DFT results

optB88-vdW gives the (100) surface of Hf1 Ni1 Si2 (Pmn21) (7.7 Å film) a theoretical band gap of 0.00 eV.
DFT-PBEsol predicts that the (11-20) surface of Cd2 Se1 Te1 (R3m) (8.9 Å film) has an ionization energy of 5.47 eV.
PBE+D3(BJ) predicts that the (100) surface of rubidium trisulfide (Rb2S3) (Cmc21) (15.1 Å film) (remark: doubtful: it includes the strain energy of another functional's geometry) has a surface energy of 0.39 J/m².
DFT (LDA) gives Co1 Fe1 Mn1 Pt1 (P4mm) a magnetic moment of 2.14 μB per atom.
DFT-r2SCAN gives a 2D form of Hf2 S3 Se5 V2 a work function of 5.64 eV.
DFT-PBEsol gives the (010) surface of Sc1 Si2 V1 (Pmc21) (5.0 Å film) a density of states within about 0.2 eV of the Fermi level of 1.314 states/eV per atom.
HSE06@PBE gives a neutral O vacancy (site 5 of 6) in Ca1 O2 Zn1 (P3m1) (36-atom cell) a theoretical widest gap near the Fermi level of 1.899 eV and a theoretical gap between filled and empty levels of 1.633 eV.
DFT-r2SCAN predicts that As3 P1 Sn2 Zn2 (C2) has a volume of 24.6 Å³ per atom.
DFT-r2SCAN gives the (001) surface of Hf2 N2 O1 (C2/c) (9.6 Å film) a surface energy of 2.38 J/m².
DFT-PBE predicts that P substituting for Te in Rb2NiTe2 (C2/m) (1 in 14) has a net spin moment of the cell of 1 μB and a largest spin moment on one atom of 0.272 μB.
DFT-PBEsol gives the (11-20) surface of AlVC2 (R3m) (6.5 Å film) a surface energy of 2.15 J/m².
PET-MAD-S 1.6 (machine-learned potential) predicts that the (010) surface of Pd1 Si2 Ti1 (P21/m) (5.3 Å film) has a surface energy of 1.30 J/m².